zirconium indium antimonide (ZrInSb2) (Amm2, orthorhombic), (010) face, 5.9 Å film by r2SCAN => mean nearest-neighbour distance 2.896 angstrom, height difference between the highest and lowest nuclei in the film 4.648 angstrom, minimum nearest-neighbour distance 2.820 angstrom